Computed values

With DFT-PBEsol, we obtain for the (100) facet of Ba$_5$Sr$_4$ (I4/mmm, tetragonal) (film 21.5 angstroms in thickness) a density of states within about 0.2 eV of the Fermi level of 1.363 states/eV per atom. With DFT-HSE06, we obtain for the neutral Si vacancy (site 2 of 4) in Ge$_3$Si$_4$ (I$\bar{4}$m2, tetragonal) (28 atoms/cell) a calculated gap between filled and empty levels of 0.000 eV.